Crystal; Space group; Theory; Interband ε2 (3 eV); Interband ε2 (5 eV)
tetragonal La2Zn3InGa4; P-4m2; r2SCAN; 19; 7.9
tetragonal Ba4Nb4O11; P4/mmm; r2SCAN; 1.8; 2.9
tetragonal BaPd2H4; I4_1/a; r2SCAN; 5.5; 4.0
orthorhombic La3Mg2Zn9; Immm; r2SCAN; 9.5; 6.9
monoclinic LaMg11Zn; C2/m; r2SCAN; 8.3; 1.5
orthorhombic CaSc5Ag6; Immm; r2SCAN; 7.0; 6.0
orthorhombic Nb12IrPt3; Pmmm; r2SCAN; 18; 12
rhombohedral CuGa12Al6; R-3; r2SCAN; 12; 3.2